Computed values

AlGaIn2P4 in Cm; PET-OMAD-S (machine-learned potential); volume 23 Å³/atom
FeLiF6 in R-3; PBEsol; volume 12 Å³/atom
ZrY2N3 in P-3m1, 4 GPa; MS-B86bl; volume 13 Å³/atom
Ga2AuMgBa in Imm2; r2SCAN; volume 24 Å³/atom
B2AsP in R3m, superlattice with 4/4 periodicity; r2SCAN; volume 13 Å³/atom
HfGe in P63/mmc; rSCAN; volume 20 Å³/atom
MoAg2 in R-3m; PET-MAD-S 1.6 (machine-learned potential); volume 17 Å³/atom
MgCsRbCl4 in I4mm; PBEsol; volume 29 Å³/atom
In2Mg6N in Fm-3m; WC; volume 19 Å³/atom
SnLaRbBr6 in P312, biaxial ε∥ = +1%, (11-20) plane; PET-OMat-S (machine-learned potential); volume 44 Å³/atom
KNaIn2I4 in P2/m; PBEsol; volume 39 Å³/atom
HgZnO2 in R3m; PBEsol; volume 14 Å³/atom
Au5Al in Cmmm; HSE06; volume 17 Å³/atom
MoTi2In in P4/mmm; LDA; volume 17 Å³/atom
OsInOCl4 in C2/m; SCAN+rVV10; volume 21 Å³/atom
MgNa2H4 in I4/mmm; SCAN0 (remark: doubtful: the cell isn't fully relaxed); volume 12 Å³/atom